We ran PBEsol on AgIrCu₂ (space group C2/m, no. 12) and found that its energy of formation is 0.24 eV/atom.

We ran rigid-ion Morse (force field) on MgZnO2 (space group R-3m) (+2% uniaxial strain along [1-100], other dimensions held) (remark: without LO-TO splitting) and found that its top optical phonon is 689 cm-1.

When Si3GeSn2 (space group Imm2) (+1% uniaxial strain along [010]) is calculated with LDA (remark: doubtful: the gap is so narrow that the bands may be crossed or inverted), the calculated band gap is 0.11 eV.

We ran PBE on Zn₅Cd₃S₅Se₃ (space group Cm, no. 8) (uniaxial strain ∥ [010]: -0.8%) and found that its lattice constant a is 27.51 Å, its lattice constant b is 3.990 Å, its lattice constant c is 7.065 Å, its density is 4.694 g/cm³, its mean distance to the nearest neighbour is 2.425 Å and its shortest distance from Cd to its first shell of neighbours is 2.539 Å.

When PdPTe (space group Cm) (+2% uniaxial strain along [100]) is calculated with MACE-MPA-0 (machine-learned potential) (remark: doubtful: it relaxed to a cell whose proportions differ from the given one's by over 8%), the volume is 20.1 Å³/atom.

We ran PBEsol on TiZrPbSrO₆ (space group Pmm2, no. 25) and found that its density is 6.609 g/cm³, its mean distance to the nearest neighbour is 2.050 Å, its lattice constant a is 5.618 Å, its lattice constant b is 5.645 Å, its lattice constant c is 4.198 Å and its mean distance from the Sr site to its 4 nearest neighbours is 2.610 Å.

We ran PBEsol on TiRuCN (space group P6₃mc, no. 186) (at a pressure of 4 GPa) and found that its calculated band gap is 0.00 eV.

We ran PBEsol on Lu₂MgO₄ (space group I4/mmm, no. 139) and found that its volume is 11.4 Å³/atom.

When TiZrCa₂O₆ (space group Fm-3m, no. 225) is calculated with HSE06, the calculated smallest direct gap is 4.061 eV.

We ran SevenNet-0 (machine-learned potential) on Hf2Ni2Sn (space group P4/mbm) (+1% uniaxial strain along [001]) and found that its energy relative to the unstrained cell is 0.243 meV/atom and its uniaxial stress, positive in tension is 0.436 GPa.

When MoTaSTe₃ (space group P3m1, no. 156) is calculated with r2SCAN (remark: doubtful: it includes the strain energy of another functional's geometry), the energy of formation is -0.41 eV/atom.

When BiGa₃Tl₃Li (space group P4mm, no. 99) is calculated with SevenNet-0 (machine-learned potential) (remark: without LO-TO splitting), the top optical phonon is 221 cm-1.